zinc-blende GaAs in F-43m, Sb on Ga's site, charge +2, no free-carrier scattering, 1e20 defects/cm³ by r²SCAN + T-matrix and Boltzmann transport (remark: this method missed its lab check on dopants that give free carriers; the defect's scattering is probably a little low; the change in the bonds probably reaches beyond the atoms calculated) => lattice thermal conductivity reduction at room temperature 23 %, defect contribution to the thermal resistivity at room temperature 7.0 m K/kW
H_i defect in amorphous In-Ga-Zn oxide, cation ratio In:Ga:Zn = 1:2:1, 171-atom supercell, sample 4 by DD-PBE0 + transition-state theory with r²SCAN prefactors (remark: a learned potential made the glass; the activation energy is too high, to judge by measurements) => activation energy Ea for diffusion of the defect with charge +1 between 100 and 400 °C 1.37 eV, log D0 (base 10, D0 in cm²/s) from the Arrhenius relation D = D0 exp(-Ea/kT), q = +1, 100 to 400 °C -1.6
a-Zr2Al2O7, reaction Zr-O + HF → Zr-F + H-O of one molecule with one Zr-O bond, at one typical 2.38 Å bond of the attacked ZrO7 unit, leaving-group O attached to 1 Al and 3 Zr, its other bonds at 87°, 90° and 129° to this one by r²SCAN+rVV10 (remark: a learned potential made the glass; other bonds change too; the molecule splits at another bond first) => zero-point contribution to the energy of reaction (referenced to the isolated molecule and pristine glass) 0.14 eV
clean (10-10)-oriented AlN surface, C atom (bonded to H and 2 C; one of 5 alike) of intact adsorbed MgCp2, coverage 1.08 × 10¹⁴ cm⁻² by r²SCAN ΔSCF on r²SCAN+rVV10 geometries (remark: not checked against measurements; partly dissociated, with a bond stretched by over 18%) => C 1s binding energy shift relative to C bonded to H, 2 C and Mg in gas-phase MgCp2 -0.47 eV, initial-state part of the C 1s shift (relative to C bonded to H, 2 C and Mg in gaseous MgCp2) 1.04 eV, final-state (screening) part of the C 1s shift (relative to C bonded to H, 2 C and Mg in gaseous MgCp2) -1.51 eV
boron-doped wurtzite GaN (4.17% of cation sites), (0001) growth plane, -1% biaxial strain, disorder represented by a single quasi-random Ga46B2N48 supercell by r²SCAN+rVV10 => average Bader charge of Ga 1.67 e, average Bader charge of B 2.21 e, average Bader charge of N -1.69 e
β-Si3N4(10-10) with a mixed termination of 4.5 NH2 nm⁻² and 4.5 NH nm⁻², etch step (*N)3Si(NH2) + H2O(g) → (*N)3Si(OH) + NH3(g) (H2O replacing NH2), 1.32 nm² supercell by r²SCAN+rVV10 => highest occupied level of the slab relative to the vacuum level before reaction -4.84 eV, LUMO level of the slab before the etch step (E_vac = 0) -0.72 eV, vacuum-aligned highest occupied level of the product slab, free of gaseous products -4.90 eV, E_LUMO − E_vac of the slab (after the step, any gaseous product desorbed) -0.82 eV
a-SiO2 (4.1 OH/nm²), reaction OH* + EtOH → OEt* + H2O (EtOH = ethanol), 1.45 nm² surface unit cell by r²SCAN+rVV10 (remark: one patch of a glass that a learned potential made; the slab has a lower form) => length of the new Si-O bond in the product 1.62 Å, length of the new H-O bond in the product 0.98 Å
fcc Ir symmetric tilt GB (Σ = 25, GB plane (430), tilt axis [001]) by r2SCAN (remark: not checked against measurements) => work of separation of the interface 4.66 J/m²
porous OSG (SiCOH) with CH3/Si = 2/3 (Si27C18O45H54 cell), one CO2 molecule, at the minimum-energy site of one simulation cell, centre 2.5 Å from the closest atom of the guest-free glass, closest contact C···H = 2.78 Å by r²SCAN on r²SCAN+rVV10 geometries (remark: not checked against measurements; the glass is a bond-switching model) => insertion energy (from the gas phase, negative when bound) -0.17 eV
InGaZnO4 (indium gallium zinc oxide) in P2/m, N substituting for O adjacent to a Ga-on-Zn antisite defect (N(O)–Ga(Zn)), Ga and Zn ordered in rows, charge +1, spin 1/2, on the O site with 2 Ga and 2 Zn at a mean 2.03 Å, about Cs symmetry, nucleus: O with 1 Ga at 1.91 Å and 3 In at 2.20 to 2.21 Å, 2.8 Å from the atom with the most spin by HSE06 => isotropic ¹⁷O hyperfine constant A_iso -6.99 MHz, b(¹⁷O) in A∥ = a + 2b -5.03 MHz, CQ(¹⁷O) -1.37 MHz, electric field gradient asymmetry parameter 0.02, Voronoi atomic spin population ρ 0.027 electrons, s-orbital spin population in the atom's PAW sphere 0.001 electrons
trigonal LN, Ru substituting for Li (Ru(Li)), under the most favourable growth conditions for the dopant, Δμ_Ru = 0 eV and Δμ_Li = -2.89 eV relative to the elemental phases by r²SCAN with HSE06 band edges (remark: not checked against measurements) => formation energy E_f of the defect with charge +3 for a Fermi level at the top of the valence band -7.96 eV, formation energy E_f of the defect with charge +2 for a Fermi level at the top of the valence band -5.28 eV, formation energy E_f of the defect with charge +1 for a Fermi level at the top of the valence band -2.35 eV, formation energy E_f of the defect with charge -1 for a Fermi level at the top of the valence band 6.59 eV, formation energy for EF in the middle of the band gap -0.41 eV
B2 AgCd by r²SCAN with spin–orbit coupling (remark: not checked against measurements; the lattice has imaginary phonons at 295 K in one or more functionals) => ballistic conductance per unit area across the (001) plane 0.828 ×10¹⁵ S/m², ballistic conductance per unit area across the (110) plane 0.804 ×10¹⁵ S/m², ballistic conductance per unit area across the (111) plane 0.853 ×10¹⁵ S/m², direction-averaged specific Sharvin conductance 0.825 ×10¹⁵ S/m²
amorphous multicomponent oxide with In, Ga and Zn cations in a mole ratio of 3:1:2, Ga atom (bonded to 4 O at 1.82 to 1.88 Å) (the lower in coupling of 2 such), no defects, quench #2 by r²SCAN with semicore states (remark: such values missed their lab check; a learned potential made the glass) => C_Q (e²qQ/h) of ⁷¹Ga 12.5 MHz
gaseous IrH(CO)3⁻, doublet, anion of: tricarbonylhydridoiridium by ωB97X-D3(BJ) => maximum C–Ir–H valence angle 180 degrees
H/Si(001)-(2×1) (fully covered apart from the reacting sites), band of the Si-Cl stretch of Cl bonded to Si (mixed with the motion of the slab's own bonds; one mode per cell) at the reacting site before the step Cl* + H* → HCl(g) (with both atoms from the first of two neighbouring top atoms that aren't dimerised (SiH-Cl and GeH-H); each site atom also has an outer H), 2.4 nm² supercell by r²SCAN+rVV10 => mean bond length ⟨r⟩ of the stretching bonds 2.072 Å, k∥ (Cartesian, interatomic, along the bond) 13.7 eV/Å²
amorphous multicomponent oxide with In, Ga and Zn cations in a mole ratio of 10:1:1, O atom (neighbours Zn at 1.99 Å (which has 4 O), In at 2.17 Å (5 O), In at 2.28 Å (6 O), In at 2.38 Å (6 O); 2.6 Å from the defect) at an O vacancy (charge +2; the missing O was bonded to 3 In; nearest metals In at 2.4 Å, In at 2.6 Å, In at 2.9 Å, In at 2.9 Å and Zn at 3.2 Å) by r2SCAN (remark: such values missed their lab check; a learned potential made the glass) => electric quadrupole coupling constant C_Q of the O-17 nucleus 2.48 MHz, quadrupolar asymmetry parameter ηQ 0.60
amorphous multicomponent oxide with In, Ga and Zn cations in a mole ratio of 4:2:3, O atom (bonded to 4 In; 3.95 Å from the defect) at interstitial H (charge +1; as a hydroxyl; nearest metals Zn at 2.4 Å, Zn at 2.5 Å, Ga at 2.6 Å, In at 2.7 Å and In at 2.8 Å) by LAK on r²SCAN geometries (remark: such values missed their lab check; a learned potential made the glass) => electric quadrupole coupling constant C_Q of the O-17 nucleus -2.20 MHz
monoclinic P21/c Hf0.5Zr0.5O2 with 6.25% cation-site Pb doping and 3.12% of O sites vacant for charge compensation, zero external stress, random alloy modelled by one Hf15Zr15Pb2O62 SQS by r²SCAN+rVV10 => effective coordination number of lead 5.0, average bond distance of Pb to its bonded neighbors 2.393 Å, effective coordination number of hafnium 6.6, average bond distance of Hf to its bonded neighbors 2.124 Å, effective coordination number of zirconium 6.5, average bond distance of Zr to its bonded neighbors 2.136 Å
O vacancy near the HfO2/SiO2/Si0.5Ge0.5(001) interface (Si0.5Ge0.5 strained to Si), 0.1 Å into the amorphous SiO2 from interface 1, the upper (001) face of Si0.5Ge0.5 against SiO2, at a site bonded to 2 Si by r2SCAN (remark: one site in one model; shallow levels aren't counted) => stable charge state q for EF anywhere in the Si0.5Ge0.5 band gap 0.00 e
boron-doped wurtzite AlN (8.33% of cation sites), (0001) film with εxx = εyy = -2% in the film plane, one Al44B4N48 SQS supercell, all dipoles reversed together via the layered hexagonal structure by r2SCAN => Ps = ΔP/2 along the c axis 147.9 μC cm⁻²
CH3CH(a) → CH3C(a) + H(a) on the Co(0001) facet by rev-vdW-DF2 => dTS(C-H), breaking bond 1.49 Å, imaginary frequency of the transition state (magnitude, rigid slab) 611 cm⁻¹, q_Bader(ads) at the TS -0.42 e, ZPE correction to the forward barrier -0.08 eV
perovskite SrTiO3 with 2 Ca for Sr in 8 formula units, one quasi-random cell, stress-free, space group Pmm2, pseudocubic axes a ≤ b ≤ c by PBEsol on r²SCAN+rVV10 geometries (remark: not checked against measurements) => mean Ti Born charge Z* parallel to a 7.11 e, ⟨Z*bb⟩ of Ti 7.07 e, average c-axis Born charge of titanium 6.60 e, mean O Born charge Z* parallel to a -3.21 e, ⟨Z*bb⟩ of O -3.20 e, average c-axis Born charge of oxygen -3.06 e
Pb2ZrTiO6 (lead zirconate titanate 50/50) in R3m, Zn substituting for Zr (Zn(Zr)) by DD-RSH-CAM => transition level (2-/0) above Ev 0.54 eV, transition level (2-/0) below Ec 3.84 eV
dissociation of PtBr(CO)2 into Pt(CO)2 and Br in the gas phase by B2GP-PLYP-D3(BJ)//ωB97X-D3(BJ) (remark: not checked against measurements) => bond dissociation energy (BDE) at 0 K 1.51 eV